Calculations on a freestanding (111)-oriented monoclinic ZrO2 (P21/c) thin film with a thickness of 6 cation layers (bare, Al_Zr (1) with H_i (1) per 49 Å² cell, both in the surface cation layer) with r²SCAN+rVV10 (remark: not checked against measurements; includes a lasting rearrangement of the host) yield an average bond-vector change from doping in cation layer 1, counting from the doped side of 0.55 Å, an average bond-vector change from doping in cation layer 2, counting from the doped side of 0.12 Å, an average bond-vector change from doping in cation layer 3, counting from the doped side of 0.05 Å, an average bond-vector change from doping in cation layer 4, counting from the doped side of 0.03 Å, an average bond-vector change from doping in cation layer 5, counting from the doped side of 0.01 Å and an average bond-vector change from doping in cation layer 6, counting from the doped side of 0.01 Å.

With r²SCAN+rVV10, we obtain for a freestanding (001)-oriented monoclinic ZrO2 (P21/c) thin film with a thickness of 6 cation layers (bare 2×1 supercell of 54 Å² with 1 Hf substituting for Zr, dopants in the surface cation layer) (remark: not checked against measurements) an average bond-vector change from doping in cation layer 1, counting from the doped side of 0.03 Å, an average bond-vector change from doping in cation layer 2, counting from the doped side of 0.02 Å, an average bond-vector change from doping in cation layer 3, counting from the doped side of 0.00 Å, an average bond-vector change from doping in cation layer 4, counting from the doped side of 0.00 Å, an average bond-vector change from doping in cation layer 5, counting from the doped side of 0.00 Å and an average bond-vector change from doping in cation layer 6, counting from the doped side of 0.00 Å.